Ca substituting for Mg in tetragonal Zn₆TiMg in P4/mmm (1 in 4) was studied in vdW-DF2 (remark: doubtful: it includes the strain energy of another functional's geometry), where its ΔE_sub equals -0.46 eV.
Within r²SCAN, In substituting for Al in tetragonal AlAu₂Pd₂ in I4/mmm (1 in 5) is found to have a ΔE_sub of 1.28 eV.
Hf substituting for Sc (site 1 of 3) in Sc5SiS5 in C2/m (1 in 20) was studied in rMS-RPBEl (remark: doubtful: it includes the strain energy of another functional's geometry), where its ΔE_sub equals 0.85 eV.
I substituting for Se (next to 3 Hf) in Hf2ZrS4Se2 in P3m1 (1 in 8) was studied in rVV10, where its ΔE_sub equals 0.28 eV.